First-principles data

* α-cristobalite SiO2(101) with 4.9 single silanols per nm², reaction O-H* + AlBr3 → O-AlBr2* + HBr (first ligand exchange), 1.63 nm² cell: r2SCAN+rVV10 zero-point energy correction to the activation barrier from the adsorbed state -0.01 eV, zero-point energy correction to the transition-state energy relative to the separated reactants 0.02 eV, ZPE contribution to the adsorption energy of the intact reactant 0.03 eV, ZPE correction to the reaction energy from separated reactants to separated products -0.09 eV